## Nb₄CoNi₅Al₂ (Amm2)
DFT (r2SCAN) results
remark: doubtful: the cell and its end members may not have kept one structure
ΔH_mix relative to Nb₂Co₃Al (P63/mmc) and Nb₂Ni₃Al (P63/mmc): -4.840 meV per atom